We ran RPBE ΔSCF on r²SCAN+rVV10 geometries on a surface Pt atom (bonded to 9 Pt, and to I of the adsorbate; level with the adsorbate-free surface's top heavy atom; one of 6 alike) beside reacted SiH2I2 (split into SiH (on Pt), H (on Pt) and 2 × I (on Pt)) on clean (111) surface of platinum (coverage 0.94 per nm²) (remark: its lab check passed, but had no case like this; other products may be lower) and found that its core-level Pt 4f7/2 binding energy (from the Fermi level, calibrated to one measured line) is 70.98 eV and its core-level Pt 4f7/2 binding-energy shift (relative to the substrate's own line) is -0.08 eV.

We ran PBEsol ΔSCF on r²SCAN+rVV10 geometries on a Pt atom (in C8H13Pt; bonded to 4 C, and to N and Ga of the surface) of reacted Pt(MeCp)Me3 (split into C8H13Pt (on Ga and N) and CH3 (on Ga)) on GaN(10-10) (clean surface) (coverage 1.01 per nm²) (remark: its lab check passed, but had no case like this; its calibration, in a metal, may not carry over; other products may be lower; less sure for a transition metal in a compound) and found that its core-level Pt 4f7/2 binding energy (from the vacuum level of the adsorbate-free surface, calibrated to one measured line) is 77.72 eV.

When a Pt atom (in C8H13Pt; bonded to 7 C, and to Al of the surface) of the adsorbed product of the step Pt(MeCp)Me3 → Pt(MeCp)Me2* + Me* on clean (111) surface of aluminum (coverage 0.91 per nm²) is calculated with PBEsol ΔSCF on r²SCAN+rVV10 geometries (remark: its lab check passed, but had no case like this; its calibration, in a metal, may not carry over; the product may have lower forms; less sure for a transition metal in a compound), the core-level Pt 4f7/2 binding energy (from the Fermi level, calibrated to one measured line) is 72.60 eV.